Compound; Space group; System; Method; Remark; Result; measured
famatinite-type Cu3SbSe4; -; rhenium replacing antimony (Re_Sb), site fraction 1/4; v2-sregTM; -; electronic density of states near the Fermi level (within about 0.4 eV) 0.360 states/eV per atom; -
Sr5AgO6; C2/m, no. 12; neutral interstitial strontium (Sr_i), 36-site supercell, all Δμ = 0 relative to the elemental phases; HSE06; doubtful: it includes the strain energy of another functional's geometry; defect formation enthalpy ΔHf -4.00 eV; -
Au3Ag4Sn2; C2/m, no. 12; (100) facet, slab thickness = 8.9 Å; LDA; doubtful; electronic density of states near the Fermi level (within about 0.2 eV) 0.302 states/eV per atom; -
PtGaSi; P4/nmm; neutral Si-on-Ga antisite, 24-atom cell, from the pure elements; optB88-vdW; doubtful: it includes the strain energy of another functional's geometry; defect formation enthalpy ΔHf 0.30 eV; -
Ag3Sc2AlO6; C2/m, no. 12; -; r2SCAN; doubtful; direction-averaged hole mass mh (harmonic mean) 2.125 m_0; -
AgCl; R3m; (11-20) surface, 10.4 Å film; r2SCAN; -; E_vac − E_VBM 6.75 eV; AgCl (Fm-3m): ionisation energy 7.55 eV (UPS)
TiMo3; Cmmm, no. 65; (010) facet, slab thickness = 11.2 Å; HSE06; doubtful: it includes the strain energy of another functional's geometry; surface energy 2.88 J/m2; -
MgSnCoF6; P312, no. 149; -; HISS; -; calculated Eg 5.71 eV; -
Co2GeSi; R3, no. 146; neutral cobalt-site vacancy (V_Co) (site 3 of 4), 32-atom supercell; HSE06; -; calculated energy gap between occupied and unoccupied states 0.000 eV; -
RuIrCu; -; (101) film, about 10 Å thick, with Rh for the outermost Cu; r2SCAN; -; calculated Eg 0.00 eV; -
Ta4GaAlC2; P-6m2, no. 187; (11-20) facet, slab thickness = 4.6 Å; PBEsol; -; surface energy 2.91 J/m2; -
Ti4VN4; I4/m, no. 87; (001) facet, slab thickness = 4.2 Å; r²SCAN+D3(BJ); -; surface energy 2.14 J/m2; -
In3GaAl8As12; Cm, no. 8; -; PBEsol+D3(BJ); doubtful: it includes the strain energy of another functional's geometry; ΔH_mix relative to InAl2As3 (Imm2) and GaAl2As3 (Imm2) 1.898 meV per atom; -
Pt2B; Pnnm, no. 58; (010) facet, slab thickness = 5.6 Å; vdW-DF3-opt1; doubtful; electronic density of states near the Fermi level (within about 0.2 eV) 0.525 states/eV per atom; -
SnGe3; P-6m2, no. 187; gallium replacing germanium (Ga_Ge) (site 4 of 6), site fraction 1/36; optB86b-vdW; doubtful: it includes the strain energy of another functional's geometry; substitution energy E_sub 0.12 eV; -
La2Pt2In; P4/mbm, no. 127; -; PBEsol; -; "reflectance R at λ = 589 nm 51.22 %; refractive index at 589 nm 2.611; imaginary part of the refractive index at 589 nm 2.893; refractive index at 193 nm 1.286; imaginary part of the refractive index at 193 nm 2.230"; -
Cd5S2SeTe2; Cm, no. 8; (010) facet, slab thickness = 8.7 Å; HISS+SOC; -; E_vac − E_VBM 6.27 eV; -
InAlS2; Ima2, no. 46; zinc replacing aluminum (Zn_Al), site fraction 1/8; HSE06; -; "calculated largest energy gap near the Fermi level 1.591 eV; calculated energy gap between occupied and unoccupied states 0.000 eV"; -
BaMgZnGa2; I-4m2; -; HSE06; doubtful: it includes the strain energy of another functional's geometry; formation energy from the elements -0.35 eV/atom; -
Ta2W2S3Se5; P3m1, no. 156; neutral sulfur antisite on the tungsten site (S_W) (site 2 of 2), 36-atom supercell; HSE06; -; electronic density of states near the Fermi level (within about 0.4 eV) 0.317 states/eV per atom; -
Ag2HgGeSe2Te2; Fmm2, no. 42; (110) facet, slab thickness = 15.3 Å; HSE06; -; calculated Eg 1.39 eV; -
Ti3Rh2NiGaAl2; Amm2, no. 38; -; r²SCAN+rVV10; doubtful: it includes the strain energy of another functional's geometry; formation energy from the elements -0.76 eV/atom; -
PdPtGe; P3m1, no. 156; (11-20) facet, slab thickness = 4.1 Å; v2-sregTM; doubtful; electronic density of states near the Fermi level (within about 0.2 eV) 0.614 states/eV per atom; -
Ta2AlO6; P42/mnm, no. 136; (100) facet, slab thickness = 4.6 Å; r2SCAN; -; "average nearest-neighbor distance 1.849 angstrom; film thickness (nucleus to nucleus) 4.611 angstrom; minimum interatomic distance 1.801 angstrom"; -
PdRh3Ni; Cm, no. 8; -; r2SCAN; -; "density 11.74 g/cm^3; average nearest-neighbor distance 2.626 angstrom; a-axis lattice constant 8.412 angstrom; b lattice parameter 3.766 angstrom; c-axis length 5.965 angstrom; interaxial angle β in the conventional cell 134.8 deg"; -
Sr3ZnN; Pm-3m; neutral N vacancy, 35-atom cell, from the pure elements; PET-OMat-S (machine-learned potential); -; defect formation enthalpy ΔHf 1.21 eV; -
TaPt2; I4/mmm, no. 139; -; PBEsol; without LO-TO splitting; highest-frequency Γ mode without LO–TO splitting 178 cm^-1; -
Mg4As3; I-43d, no. 220; silver replacing magnesium (Ag_Mg), site fraction 1/16; LDA; -; electronic density of states near the Fermi level (within about 0.4 eV) 0.108 states/eV per atom; -
CsPd2F5; C2/c, no. 15; -; HSE06; -; electronic density of states near the Fermi level (within about 0.4 eV) 0.368 states/eV per atom; -
Al3PAsSb; C2221, no. 20; (100) facet, slab thickness = 8.7 Å; TASK; -; vacuum work function 4.72 eV; -
MgCd2ZnTe4; C2, no. 5; bismuth replacing tellurium (Bi_Te) (site 1 of 5), site fraction 1/16; r²SCAN+SOC; doubtful: it includes the strain energy of another functional's geometry; substitution energy E_sub 2.16 eV; -
AcLaTl2Se4; P2/m, no. 10; -; r2SCAN; -; mean atomic volume 33.5 Å^3/atom; -